Relaxed structures from a DFT study of an ordered monolayer of the phosphonic acid C8H19O3P (R-PO(OH)2 → RPO3* + H2, R = octyl) on bare Rh(111)

They can include metastable forms, forms that only their symmetry keeps from distorting, and reference structures, such as a clean host or a free molecule. Many lattices were held, and may come from another functional. Learned potentials proposed many of the starting structures, and made any amorphous part.

A slab (16 C, 34 H, 6 O, 2 P and 28 Rh atoms), relaxed in rev-vdW-DF2 with the first 14 atoms held:
86
Lattice="-6.6964 -6.9591 0 4.0178 -2.3197 0 0 0 36" pbc="T T F"
Rh -2.678 -7.732 1
Rh -4.018 -5.413 1
Rh -1.339 -5.413 1
Rh -2.679 -3.093 1
Rh 0 -3.093 1
Rh 2.679 -3.093 1
Rh 1.339 -0.773 1
Rh -5.357 -6.186 3.187
Rh -2.678 -6.186 3.187
Rh 0 -6.186 3.187
Rh -1.339 -3.866 3.187
Rh 1.339 -3.866 3.187
Rh 0 -1.546 3.187
Rh 2.679 -1.546 3.187
Rh -4.012 -6.953 5.372
Rh -1.334 -6.958 5.375
Rh -2.676 -4.638 5.41
Rh -0.002 -4.647 5.404
Rh -1.34 -2.325 5.372
Rh 1.338 -2.328 5.37
Rh 4.014 -2.317 5.371
Rh -2.707 -7.753 7.544
Rh 0.019 -3.091 7.529
Rh 2.683 -3.058 7.546
Rh 1.339 -0.774 7.496
Rh -4.014 -5.43 7.554
Rh -1.341 -5.403 7.572
Rh -2.688 -3.098 7.568
O 0.003 -2.968 9.538
O -2.669 -7.758 9.573
O -4.15 -5.472 9.584
O -1.353 -5.537 9.604
O 2.731 -3.103 9.583
O -2.566 -3.023 9.595
P -1.29 -2.266 10.047
P -1.393 -7.018 10.065
H 0.971 -1.996 11.742
C -1.176 -2.324 11.837
C -1.402 -7.087 11.866
H -3.286 -4.465 11.994
H -5.464 -5.845 12.108
H -1.211 -3.4 12.086
H -2.348 -6.635 12.217
H 1.943 -4.177 12.272
H 0.041 -0.593 12.278
H -0.212 -5.352 12.389
C 0.115 -1.691 12.373
C -0.176 -6.448 12.526
C 0.367 -2.088 13.826
H 2.515 -1.808 13.765
H 0.39 -3.195 13.893
C -4.093 -4.487 14.011
H -4.062 -5.589 14.105
H -1.956 -4.2 14.15
H -5.077 -7.385 14.409
C 1.66 -1.531 14.415
H -0.995 -6.484 14.54
H -0.488 -1.773 14.455
H 1.12 -5.12 14.668
C -2.864 -3.906 14.709
H -2.635 -8.706 15.832
H 1.935 -3.131 15.839
C 1.91 -2.024 15.84
H -2.679 -5.468 16.185
C -2.721 -4.362 16.161
H -0.58 -4.065 16.27
C -3.502 -8.453 16.474
H -3.542 -7.348 16.508
H 1.049 -1.748 16.477
H -3.627 -4.08 16.732
C -1.48 -3.807 16.861
H -1.527 -2.701 16.871
H -0.541 -0.82 17.84
H -5.128 -6.326 17.915
C 3.429 -2.036 17.885
H -1.249 -5.427 18.263
C -1.31 -4.324 18.29
H 0.842 -3.986 18.419
C -1.999 -8.451 18.539
H 2.554 -1.798 18.517
H -2.071 -7.361 18.684
H -2.216 -4.083 18.877
C -0.073 -3.764 18.992
H -0.138 -2.669 19.1
H -5.842 -6.586 19.528
H 0.049 -4.191 20

A slab (16 C, 34 H, 6 O, 2 P and 28 Rh atoms), relaxed in rev-vdW-DF2 with the first 14 atoms held:
86
Lattice="-6.6964 -6.9591 0 4.0178 -2.3197 0 0 0 36" pbc="T T F"
Rh -2.678 -7.732 1
Rh -4.018 -5.413 1
Rh -1.339 -5.413 1
Rh -2.679 -3.093 1
Rh 0 -3.093 1
Rh 2.679 -3.093 1
Rh 1.339 -0.773 1
Rh -5.357 -6.186 3.187
Rh -2.678 -6.186 3.187
Rh 0 -6.186 3.187
Rh -1.339 -3.866 3.187
Rh 1.339 -3.866 3.187
Rh 0 -1.546 3.187
Rh 2.679 -1.546 3.187
Rh -4.02 -6.964 5.369
Rh -1.338 -6.96 5.361
Rh -2.677 -4.635 5.366
Rh 0.001 -4.634 5.386
Rh -1.338 -2.313 5.395
Rh 1.336 -2.323 5.398
Rh 0 -0.005 5.39
Rh -5.352 -7.72 7.549
Rh -2.659 -7.716 7.534
Rh -4.022 -5.411 7.498
Rh -1.345 -5.438 7.54
Rh -2.69 -3.102 7.529
Rh -0.005 -3.092 7.562
Rh 2.676 -3.089 7.569
O -2.68 -3.217 9.543
O -5.222 -7.671 9.578
O -2.683 -7.703 9.562
O -1.388 -5.403 9.578
O -0.113 -3.16 9.59
O 2.696 -2.965 9.603
P -1.386 -3.921 10.046
P -3.958 -8.441 10.059
H -3.628 -4.216 11.772
C -1.482 -3.868 11.84
C -3.944 -8.363 11.859
H 0.617 -1.697 11.998
H -3.899 -7.284 12.094
H -1.444 -2.794 12.093
H -2.999 -8.814 12.212
H -2.678 -5.605 12.314
H -0.574 -4.334 12.259
C -2.762 -4.507 12.396
H 1.555 -3.133 12.395
C 1.526 -2.036 12.526
H -1.126 -6.736 13.835
C -2.999 -4.093 13.848
H 0.981 -5.306 13.898
C 1.44 -1.668 14.01
H -5.283 -7.524 14.097
H -0.697 -1.954 14.175
H -4.207 -5.765 14.495
C -4.271 -4.661 14.473
H -2.128 -4.385 14.466
H 2.364 -1.99 14.531
H 0.254 -3.348 14.699
C 0.219 -2.241 14.727
C -0.484 -6.457 15.891
H -0.553 -5.352 15.858
H -2.621 -6.828 15.95
C 0.095 -1.766 16.174
H 0.045 -0.66 16.182
H 1.977 -4.402 16.319
H -3.613 -4.362 16.511
C -1.728 -7.017 16.579
H -1.637 -8.117 16.656
H 1.013 -2.033 16.734
H -1.071 -3.425 16.933
C -1.129 -2.32 16.902
H -2.058 -5.331 17.884
C -1.954 -6.428 17.973
H -4.087 -6.886 18.071
H 2.653 -2.996 18.275
C -1.284 -1.777 18.323
H 0.589 -4.461 18.497
H -1.052 -6.598 18.589
C -3.177 -7.003 18.684
H -3.047 -8.079 18.883
H -0.365 -1.992 18.899
C 1.518 -4.663 19.056
H -2.419 -3.436 19.177
H -3.357 -6.506 19.65
H 1.409 -4.224 20.06

A slab (16 C, 34 H, 6 O, 2 P and 28 Rh atoms), relaxed in rev-vdW-DF2 with the first 14 atoms held:
86
Lattice="-6.6964 -6.9591 0 4.0178 -2.3197 0 0 0 36" pbc="T T F"
Rh -2.678 -7.732 1
Rh -4.018 -5.413 1
Rh -1.339 -5.413 1
Rh -2.679 -3.093 1
Rh 0 -3.093 1
Rh 2.679 -3.093 1
Rh 1.339 -0.773 1
Rh -5.357 -6.186 3.187
Rh -2.678 -6.186 3.187
Rh 0 -6.186 3.187
Rh -1.339 -3.866 3.187
Rh 1.339 -3.866 3.187
Rh 0 -1.546 3.187
Rh 2.679 -1.546 3.187
Rh -4.017 -6.956 5.368
Rh -1.336 -6.957 5.389
Rh -2.677 -4.632 5.401
Rh 0.002 -4.641 5.397
Rh -1.338 -2.324 5.372
Rh 1.338 -2.328 5.373
Rh -0.004 -0.005 5.366
Rh -2.681 -7.758 7.537
Rh 0.015 -3.087 7.54
Rh 1.336 -0.775 7.499
Rh -4.024 -5.426 7.55
Rh -1.336 -5.416 7.56
Rh -2.693 -3.092 7.555
Rh 2.683 -3.056 7.55
O -2.692 -7.746 9.567
O -3.982 -5.56 9.581
O -1.409 -5.507 9.593
O 2.701 -3.087 9.592
O -2.602 -3.002 9.567
O -0.028 -2.949 9.558
P -2.68 -6.269 10.055
P -1.33 -2.252 10.05
C -1.303 -2.38 11.842
C -2.706 -6.28 11.856
H -4.822 -6.748 11.97
H 0.577 -4.961 12.006
H -0.972 -3.418 12.015
H -3.763 -8.148 12.171
H -1.733 -6.676 12.199
H -2.763 -5.221 12.168
H -0.501 -1.72 12.219
C -3.878 -7.082 12.441
C 1.39 -4.462 12.567
H 1.159 -3.384 12.574
H -2.247 -3.754 13.936
C -3.967 -6.913 13.96
C -2.55 -2.692 13.991
H 0.62 -0.418 14.1
H -4.064 -5.834 14.195
H -0.644 -5.409 14.266
H -3.015 -7.24 14.427
H 1.683 -1.796 14.433
H -1.733 -2.18 14.537
C -5.132 -7.666 14.604
C 0.187 -4.925 14.817
H -0.106 -3.868 14.954
H -3.364 -4.334 16.018
C -5.257 -7.39 16.103
C 0.36 -5.599 16.178
H -0.674 -0.875 16.249
H -5.363 -6.298 16.259
H -4.314 -7.678 16.61
H -1.729 -6.026 16.571
H 0.378 -2.242 16.646
H 1.213 -5.128 16.703
C 0.266 -1.147 16.772
C -0.866 -5.559 17.087
H -1.158 -4.509 17.275
H -4.36 -5.002 18.214
C 0.124 -0.817 18.259
H -2.663 -9.002 18.376
C -0.623 -6.272 18.418
H 2.009 -3.57 18.425
H 1.059 -1.088 18.784
H -2.714 -6.677 18.898
H 0.255 -5.817 18.913
H -0.957 -2.619 18.854
C -1.061 -1.523 18.919
C -1.818 -6.235 19.368
H -2.072 -5.201 19.65
H -1.151 -1.258 19.984
H -1.614 -6.796 20.293

A slab (8 C, 17 H, 3 O, 1 P and 16 Rh atoms), relaxed in rev-vdW-DF2 with the first 8 atoms held:
45
Lattice="-2.6785 -4.6394 0 4.0178 -2.3197 0 0 0 36" pbc="T T F"
Rh 1.339 -5.413 1
Rh 0 -3.093 1
Rh 2.679 -3.093 1
Rh 1.339 -0.773 1
Rh -1.339 -3.866 3.187
Rh 1.339 -3.866 3.187
Rh 0 -1.547 3.187
Rh 2.679 -1.547 3.187
Rh 1.336 -6.956 5.382
Rh 0.008 -4.639 5.38
Rh -1.334 -2.323 5.376
Rh 1.342 -2.325 5.379
Rh 0.016 -3.102 7.532
Rh 1.342 -0.775 7.499
Rh 1.321 -5.427 7.564
Rh 2.682 -3.07 7.552
O 1.424 -5.413 9.611
O 2.715 -3.159 9.583
O -0.047 -3.058 9.559
P -1.324 -2.32 10.061
H 0.842 -1.592 11.653
C -1.197 -2.321 11.857
H -1.049 -3.377 12.144
H 3.712 -2.705 12.246
H 1.859 -4.31 12.287
C -0.021 -1.45 12.333
H -0.319 -5.507 13.523
H 0.75 -2.834 13.803
C 0.414 -1.78 13.762
C -1.141 -5.513 14.268
H -1.51 -4.47 14.326
H -0.454 -1.713 14.448
H 1.331 -4.949 15.397
H 2.49 -2.324 15.558
C 2.096 -1.292 15.628
C 0.515 -5.002 16.146
H 0.115 -3.974 16.231
H 1.272 -1.334 16.368
H -1.004 -2.089 17.265
H 1.505 -6.454 17.408
C 1.099 -5.429 17.494
C 2.188 -4.481 17.995
H 1.791 -3.463 18.142
H 0.285 -5.487 18.241
H -1.401 -2.497 18.952

A slab (8 C, 17 H, 3 O, 1 P and 16 Rh atoms), relaxed in rev-vdW-DF2 with the first 8 atoms held:
45
Lattice="2.6785 4.6394 0 -5.3571 0 0 0 0 36" pbc="T T F"
Rh -2.679 1.546 1
Rh 0 1.546 1
Rh -1.339 3.866 1
Rh 1.339 3.866 1
Rh -4.018 0.773 3.187
Rh -1.339 0.773 3.187
Rh -2.679 3.093 3.187
Rh 0 3.093 3.187
Rh -2.68 0.008 5.384
Rh -4.016 2.319 5.377
Rh -1.33 2.318 5.38
Rh 2.672 4.631 5.38
Rh -0.004 1.522 7.537
Rh -1.34 3.864 7.511
Rh -2.654 1.553 7.554
Rh 1.32 3.878 7.564
O 0.191 1.365 9.549
O -2.633 1.782 9.591
O 1.097 3.767 9.608
P -4.025 2.298 10.06
H -4.195 0.028 11.65
C 1.25 2.19 11.854
H 0.213 2.47 12.112
H -3.441 2.95 12.297
H -2.689 0.624 12.354
C -3.785 0.772 12.359
H -1.531 2.997 13.565
C -4.367 0.51 13.749
H -0.114 0.591 13.69
C -1.315 3.78 14.319
H -4.045 1.302 14.452
H -0.221 3.738 14.49
H -1.828 1.294 15.437
H -3.144 3.456 15.422
C -2.053 3.44 15.614
C -1.664 2.082 16.199
H -0.577 2.071 16.411
H -1.869 4.232 16.365
H -3.517 1.73 17.254
H 0.483 4.196 17.299
C -2.431 1.72 17.471
C -2.031 0.358 18.039
H -2.268 2.505 18.232
H -0.961 0.342 18.307
H -2.607 0.106 18.942

A slab (8 C, 17 H, 3 O, 1 P and 16 Rh atoms), relaxed in rev-vdW-DF2 with the first 8 atoms held:
45
Lattice="-2.6785 -4.6394 0 4.0178 -2.3197 0 0 0 36" pbc="T T F"
Rh 1.339 -5.413 1
Rh 0 -3.093 1
Rh 2.679 -3.093 1
Rh 1.339 -0.773 1
Rh -1.339 -3.866 3.187
Rh 1.339 -3.866 3.187
Rh 0 -1.547 3.187
Rh 2.679 -1.547 3.187
Rh -2.677 -4.639 5.372
Rh 0.001 -4.64 5.389
Rh -1.339 -2.322 5.374
Rh 1.339 -2.32 5.375
Rh 1.339 -5.411 7.532
Rh 2.673 -3.09 7.503
Rh 1.336 -0.789 7.543
Rh 0.012 -3.08 7.556
O 1.405 -5.457 9.559
O -1.355 -5.357 9.577
O -0.065 -3.102 9.607
P -1.334 -3.877 10.058
H 3.191 -2.265 11.653
C -1.457 -3.881 11.854
H -1.595 -2.826 12.146
H 0.31 -1.17 12.228
H -0.498 -4.224 12.281
C 0.037 -0.104 12.327
H 1.675 -2.993 13.513
H 0.631 -5.685 13.816
C 3.63 -2.104 13.761
H 2.855 -4.049 14.307
C 2.497 -3.002 14.258
H -2.197 -4.513 14.443
H 0.019 -3.557 15.378
C 1.941 -2.593 15.622
H 1.556 -1.557 15.564
C 0.835 -3.519 16.128
H 1.226 -4.552 16.201
H 2.764 -2.568 16.363
H -1.67 -4.106 17.248
H -0.148 -2.075 17.403
C 0.253 -3.102 17.48
C -0.841 -4.049 17.973
H -0.45 -5.071 18.107
H 1.068 -3.055 18.227
H -1.261 -3.721 18.937

A slab (8 C, 17 H, 3 O, 1 P and 20 Rh atoms), relaxed in rev-vdW-DF2 with the first 10 atoms held:
49
Lattice="-5.3571 -4.6394 0 4.0178 -2.3197 0 0 0 36" pbc="T T F"
Rh -1.339 -5.413 1
Rh -2.679 -3.093 1
Rh 0 -3.093 1
Rh 2.679 -3.093 1
Rh 1.339 -0.773 1
Rh -4.018 -3.866 3.187
Rh -1.339 -3.866 3.187
Rh 1.339 -3.866 3.187
Rh 0 -1.547 3.187
Rh 2.679 -1.547 3.187
Rh -2.678 -4.649 5.378
Rh -0.01 -4.641 5.36
Rh -1.342 -2.308 5.365
Rh 1.35 -2.316 5.384
Rh 0.005 -0.003 5.377
Rh -2.669 -3.079 7.506
Rh -0.001 -3.104 7.509
Rh 1.355 -0.782 7.543
Rh -1.333 -5.379 7.553
Rh 2.656 -3.117 7.592
O -1.29 -5.46 9.584
O -4.065 -5.368 9.565
O 2.768 -3.092 9.664
P -5.333 -4.623 10.081
H -3.033 -4.093 11.587
H -0.02 -4.987 11.829
C -5.136 -4.533 11.872
C -3.878 -3.701 12.184
H -2.029 -6.408 12.312
H 0.309 -0.928 12.251
H -1.397 -3.281 13.244
H 1.646 -4.151 13.49
C -3.479 -3.68 13.659
C -2.206 -2.858 13.872
H -3.32 -4.715 14.022
H -0.286 -5.583 14.271
H 0.343 -2.398 14.849
H -0.624 -0.941 15.108
C -1.732 -2.788 15.324
C -0.452 -1.967 15.49
H -1.564 -3.812 15.709
H -2.533 -2.353 15.954
H 2.141 -1.481 16.456
H -4.193 -4.663 16.743
C 0.05 -1.891 16.932
C 1.328 -1.063 17.074
H 0.225 -2.916 17.31
H -0.743 -1.462 17.571
H 1.681 -1.032 18.116

A slab (8 C, 17 H, 3 O, 1 P and 20 Rh atoms), relaxed in rev-vdW-DF2 with the first 10 atoms held:
49
Lattice="-5.3571 -4.6394 0 4.0178 -2.3197 0 0 0 36" pbc="T T F"
Rh -1.339 -5.413 1
Rh -2.679 -3.093 1
Rh 0 -3.093 1
Rh 2.679 -3.093 1
Rh 1.339 -0.773 1
Rh -4.018 -3.866 3.187
Rh -1.339 -3.866 3.187
Rh 1.339 -3.866 3.187
Rh 0 -1.547 3.187
Rh 2.679 -1.547 3.187
Rh -1.342 -6.954 5.355
Rh -2.674 -4.636 5.374
Rh 0.001 -4.64 5.394
Rh -1.341 -2.326 5.377
Rh 1.33 -2.323 5.361
Rh -2.68 -3.09 7.542
Rh 2.686 -3.076 7.506
Rh 1.33 -0.788 7.506
Rh -1.343 -5.437 7.552
Rh 0.02 -3.072 7.592
O -1.378 -5.378 9.588
O -2.626 -3.152 9.564
O -0.083 -3.107 9.664
P -1.357 -3.896 10.083
H -3.657 -4.428 11.596
H -2.644 -5.847 11.843
C -1.555 -3.976 11.874
C -2.808 -4.812 12.192
H -1.65 -2.939 12.244
H -0.642 -4.412 12.319
H 0.082 -0.633 13.262
H 1.087 -2.061 13.528
C -3.201 -4.828 13.668
C 0.9 -1.032 13.895
H -3.38 -3.794 14.023
H -2.366 -5.223 14.281
H -1.641 -1.527 14.887
H -0.642 -2.959 15.165
C 0.428 -1.087 15.347
C -0.834 -1.931 15.531
H -5.119 -4.699 15.713
H 1.238 -1.493 15.985
H 0.602 -4.762 16.524
H -2.413 -3.88 16.82
C -1.327 -1.993 16.976
C -2.59 -2.839 17.139
H 2.502 -3.286 17.339
H -0.522 -2.4 17.616
H -2.932 -2.863 18.185

A slab (8 C, 17 H, 3 O, 1 P and 20 Rh atoms), relaxed in rev-vdW-DF2 with the first 10 atoms held:
49
Lattice="-5.3571 -4.6394 0 4.0178 -2.3197 0 0 0 36" pbc="T T F"
Rh -1.339 -5.413 1
Rh -2.679 -3.093 1
Rh 0 -3.093 1
Rh 2.679 -3.093 1
Rh 1.339 -0.773 1
Rh -4.018 -3.866 3.187
Rh -1.339 -3.866 3.187
Rh 1.339 -3.866 3.187
Rh 0 -1.547 3.187
Rh 2.679 -1.547 3.187
Rh -1.341 -6.95 5.36
Rh -2.668 -4.634 5.382
Rh 0.008 -4.643 5.378
Rh -1.339 -2.332 5.385
Rh 1.329 -2.323 5.361
Rh 2.688 -3.082 7.504
Rh 1.337 -0.786 7.506
Rh -1.362 -5.434 7.554
Rh -2.665 -3.1 7.571
Rh 0.009 -3.06 7.567
O -1.282 -5.423 9.583
O 0.037 -3.157 9.61
O -2.757 -3.067 9.624
P -0.025 -4.641 10.088
C -0.138 -4.664 11.892
H -1.076 -2.7 11.872
H 1.384 -2.242 12.041
H -0.938 -5.394 12.103
H 0.798 -5.091 12.288
C -0.444 -3.305 12.545
C 0.796 -2.504 12.943
H -0.118 -0.543 13.059
H -3.028 -4.857 13.549
H -1.035 -3.496 13.458
H 1.446 -3.141 13.573
C 0.43 -1.239 13.723
C -3.729 -5.166 14.349
H -0.279 -1.508 14.531
H -0.66 -5.549 14.563
H -3.172 -5.883 14.982
H -2.206 -2.961 15.039
C -4.118 -3.948 15.19
C -2.925 -3.238 15.831
H -4.823 -4.266 15.984
H 0.216 -3.563 15.962
H -2.391 -3.945 16.491
C 0.711 -4.302 16.615
H 1.597 -3.818 17.057
H 0.015 -4.539 17.436
